Computed values

Q: What does HSE06@PBE give for a 2D sheet of Sb₂SeTe₂ (space group Pm) (thickness 1 layer) (remark: doubtful)?
A: The E_vac − E_VBM is 5.25 eV.

Task: estimate the DFT (PBE) result for the 2H-SiC (10-10) surface (space group P6₃mc) (5.4 Å thick hydrogen-passivated film).
Answer: E_vac − E_VBM 5.06 eV

Q: What does DFT-LDA give for the beta-Na₃SbS₄ (001) surface (14.2 Å thick)?
A: The E_vac − E_VBM is 6.07 eV.

Task: estimate the vdW-DF-C09 result for a 2D sheet of GeBi₂Se₂Te₂ (space group R3m) (thickness 1 layer) (remark: doubtful).
Answer: E_vac − E_VBM 5.37 eV